We ran r2SCAN+rVV10 on Rb2OsCl5F (I4mm) and found that its magnitude of the spin contribution to the osmium magnetic moment in the presence of SOC is 0.88 μB.
We ran DFT-r2SCAN on Co4Ni7Ir (P-1) and found that its magnitude of the spin contribution to the cobalt magnetic moment in the presence of SOC is 2.03 μB, its magnitude of the spin contribution to the nickel magnetic moment in the presence of SOC is 0.76 μB, its magnitude of the spin contribution to the iridium magnetic moment in the presence of SOC is 0.66 μB and its net spin magnetic moment including spin–orbit interaction is 13.16 μB per formula unit.
When HgH2F5 (P1) is calculated with r2SCAN+rVV10, the magnitude of the spin contribution to the mercury magnetic moment in the presence of SOC is 0.31 μB.
When Rb3NaOs2O8 (P-3m1) is calculated with DFT-r2SCAN, the magnitude of the spin contribution to the osmium magnetic moment in the presence of SOC is 0.64 μB and the magnitude of the spin contribution to the oxygen magnetic moment in the presence of SOC is 0.17 μB.
We ran DFT-r2SCAN on CsTlRu2O8 (C2/m) and found that its magnitude of the spin contribution to the ruthenium magnetic moment in the presence of SOC is 0.38 μB.
We ran DFT-r2SCAN on Ta5Mn6Al (Immm) and found that its magnitude of the spin contribution to the tantalum magnetic moment in the presence of SOC is 0.15 μB and its net spin magnetic moment including spin–orbit interaction is 1.73 μB per formula unit.
When Ca2CeTaN4 (P2/m) is calculated with DFT-r2SCAN, the magnitude of the spin contribution to the cerium magnetic moment in the presence of SOC is 0.28 μB.
We ran r2SCAN+rVV10 on K2PuAl2Sb4 (C2/m) and found that its magnitude of the spin contribution to the plutonium magnetic moment in the presence of SOC is 4.62 μB.
When LiTl4Pa3Se8 (R-3m) is calculated with r2SCAN+rVV10, the magnitude of the spin contribution to the protactinium magnetic moment in the presence of SOC is 0.96 μB.
We ran DFT-r2SCAN on Mg3CoPd2Sn3 (P-62m) and found that its magnitude of the spin contribution to the cobalt magnetic moment in the presence of SOC is 0.97 μB.
When HgRhF6 (R-3) is calculated with DFT-r2SCAN, the magnitude of the spin contribution to the rhodium magnetic moment in the presence of SOC is 0.57 μB.
We ran r2SCAN+U on Ba2GaUO6 (Fm-3m) and found that its magnitude of the spin contribution to the uranium magnetic moment in the presence of SOC is 0.83 μB.
When Ag2ReF7 (C2/c) is calculated with DFT-r2SCAN, the magnitude of the spin contribution to the rhenium magnetic moment in the presence of SOC is 0.95 μB.
We ran DFT-r2SCAN on mercury chromium selenide (Fd-3m) and found that its magnitude of the spin contribution to the chromium magnetic moment in the presence of SOC is 2.95 μB and its net spin magnetic moment including spin–orbit interaction is 5.99 μB per formula unit.
When MgFeSb6 (C2/m) is calculated with r2SCAN+rVV10, the magnitude of the spin contribution to the iron magnetic moment in the presence of SOC is 2.25 μB.
When YBiNi2O6 (R3) is calculated with r2SCAN+U, the magnitude of the spin contribution to the nickel magnetic moment in the presence of SOC is 1.67 μB.